First-principles data

Ge₃SnSi₂N₈ (P1, No. 1) | PET-MAD-S 1.6 (machine-learned potential) | volume per atom: 11.3 Å³ per atom
ordered Ga₀.₅Al₀.₅As (Pmn2₁, No. 31) | DFT-PBEsol | volume per atom: 22.8 Å³ per atom